Calculated properties

CuClF₂ [P1̄] was studied in r2SCAN+rVV10, where its intralayer hole effective mass equals 1.4 m_0, its valence band DOS mass equals 3.7 m_0, its effective valence band density of states (300 K) equals 1.8e+20 per cm³, its valence-band separation Ev1 − Ev2 within the VBM spin channel equals 0.54 eV and its energy separation between the spin-up and spin-down valence-band maxima equals 0.01 eV.

Within r2SCAN+rVV10, the thallium samarium holmium sulfide Tl₃SmHo₂S₆ [C2/m] is found to have an average Tl Bader charge of 0.61 e, an average Sm Bader charge of 1.93 e, an average Ho Bader charge of 1.95 e and an average S Bader charge of -1.28 e.

Within r2SCAN+rVV10, the potassium silver bromide KAgBr₄ [C2/c] is found to have an electron effective mass of 4.80 m_0.

Within HSE, V6O5F19 [P1] is found to have a calculated smallest valence-to-conduction band separation at the same k-point of 3.58 eV.

Within r²SCAN, the titanium manganese silicide Ti₃Mn₄Si₄ [Immm] is found to have a max. atomic-sphere spin moment ms of 2.32 μ_B and a total energy of the lowest non-AM ordering minus that of the lowest AM ordering of -92 meV per magnetic atom.

the Ca-Mg-Au-Ga compound Ca₂MgAu₂Ga₃ [Cm] was studied in r²SCAN, where its D(EF) equals 0.41 per eV per atom.

the neodymium platinum oxide Nd₂Pt₂O₇ [Fd3̄m] was studied in r²SCAN, where its average Nd Bader charge equals 2.23 e, its average Pt Bader charge equals 1.62 e and its average O Bader charge equals -1.10 e.

SrAg3Mn4O12 [Im-3] was studied in r2SCAN+U, where its E_f equals -1.50 eV/atom.

NaAmC₂O₆ [Pmc2₁] was studied in r²SCAN, where its electric field gradient Vzz at Na equals 1.12 ×10²¹ V/m², its EFG asymmetry (Na) equals 0.90, its Na quadrupolar coupling magnitude equals 2.83 MHz and its highest nuclear quadrupole resonance frequency of sodium equals 1.59 MHz.

KMg₃C₄O₁₂ [R32] was studied in HSE, where its calculated band gap Eg equals 0.05 eV.

BaCuBS3 [C2/m] was studied in r²SCAN, where its electron effective mass equals 0.62 m_0.

the magnesium copper arsenide MgCuAs [Pnma] was studied in r²SCAN, where its dNN(Cu–As) equals 2.51 Å and its dNN(Mg–As) equals 2.66 Å.

Within r2SCAN+rVV10 shifted to the HSE06 gap, the rubidium praseodymium telluride RbPrTe₄ [P4/nbm] is found to have a long-wavelength limit of the optical refractive index n∞ of 2.93, an optical permittivity ε_opt of 8.60, a refractive index at 589 nm of 4.09, a Δn (long-wavelength limit) of 0.775, a 589 nm birefringence of 1.867 and a direct absorption onset at α = 1 μm⁻¹ of 1.88 eV.

the lead nickel uranium oxide PbNiUO₆ [P312] was studied in r2SCAN+U, where its net magnetic moment μ equals 0.00 Bohr magnetons per atom.

the La-Mg-Rh-Pd compound La₂Mg₄RhPd [Amm2] was studied in r²SCAN, where its interband ε2 at 0.5 eV equals 59, its interband ε2 at 0.75 eV equals 41, its interband ε2 at 1 eV equals 30, its interband ε2 at 1.25 eV equals 24, its interband ε2 at 1.5 eV equals 22 and its interband ε2 at 2 eV equals 20.

SeI₂ [Fd3̄m] was studied in r2SCAN+rVV10 shifted to the HSE06 gap, where its long-wavelength limit of the optical refractive index n∞ equals 2.28, its optical permittivity ε_opt equals 5.20, its refractive index at 589 nm equals 3.09, its direct absorption onset at α = 1 μm⁻¹ equals 1.71 eV, its calculated energy difference ΔE (absorption onset minus band gap) equals 1.23 eV and its direct absorption onset at α = 10 μm⁻¹ equals 1.87 eV.

the ruthenium aluminum boride Ru₃Al₂B₂ [Cmmm] was studied in r²SCAN, where its nearest-neighbour spacing d(B–B) equals 1.80 Å, its dNN(Ru–B) equals 2.26 Å and its dNN(Ru–Al) equals 2.52 Å.

Hf4CN [Imma] was studied in r²SCAN, where its L* (CIELAB colour) equals 75, its redness (a*) equals -1, its CIELAB b* equals 0.00 and its C* value in CIELAB color space equals 1.

Na3MnTi2S6 [P-1] was studied in HSE, where its calculated smallest valence-to-conduction band separation at the same k-point equals 1.31 eV.

Within r2SCAN+rVV10, SbI₃Br₂Cl₆ [P1̄] is found to have a dNN(Sb–Cl) of 2.36 Å, a dNN(I–Br) of 2.51 Å and a nearest-neighbour spacing d(I–I) of 2.92 Å.

Within r²SCAN, the iron cobalt boride Fe₂CoB₂ [Immm] is found to have a resistivity–mean free path product along the worst axis of 10.4 ×10⁻¹⁶ Ω m² and a spin polarization P of the electric current of 27 %.

Within r2SCAN+rVV10, huangite (CaAl₆S₄O₂₈H₁₂) is found to have a number of 3p electrons per aluminum atom in filled states of 0.7, an occupied Al 3p band centre relative to the VBM of -4.79 eV, a number of 1s electrons per hydrogen atom in filled states of 0.3, an occupied H 1s band centre relative to the VBM of -5.70 eV, a number of 3p electrons per sulfur atom in filled states of 1.2 and an occupied S 3p band centre relative to the VBM of -6.68 eV.

MgTi8S16 [P-3m1] was studied in r2SCAN+rVV10, where its interband ε2 at 3 eV equals 4.2 and its interband ε2 at 5 eV equals 10.

GaGe₃Cl₇ [C2/m] was studied in r2SCAN+rVV10, where its electron effective mass along an axis tilted 3 degrees from [101] equals 0.43 m_0, its electron effective mass along the b axis equals 0.44 m_0 and its electron effective mass along an axis tilted 20 degrees from [101̄] equals 7.2 m_0.